Calculated properties

compound; symmetry; system; method; a-axis lattice constant [angstrom]; b-axis lattice constant [angstrom]; c [angstrom]; density ρ [g/cm^3]; mean nearest-neighbor separation [angstrom]; shortest Zn–X distance (X in the first shell) [angstrom]
orthorhombic AuZn2Ga2; Ccc2; under biaxial strain of -0.5% in the (010) plane; PBE; 5.127; 12.15; 5.795; 8.594; 2.647; 2.627